Compound; Symmetry; Case; Theory; Only stable charge [e]
ordered In0.5Al0.5P; P-4m2; substitutional Sc impurity at the Al site (ScAl); DD-RSH-CAM; 0.00
ordered GeSe0.75S0.25; P-1; substitutional Pb impurity at the Ge site (PbGe), an ordered alloy, on the 2i site with 1 S + 2 Se neighbours at a mean 2.53 Å; r²SCAN+rVV10 with HSE06 band edges; 0.00